{"formula": "SF6 adsorbed on hydroxylated bixbyite In2O3(111), with 3.4 bridging OH per nm²", "case": "coverage 0.56 per nm², intact", "xc": "r2SCAN+rVV10", "shortest nonbonded distance from adsorbate F to surface In [Å]": 2.94, "largest change in S-F bond length on adsorption [Å]": 0.006}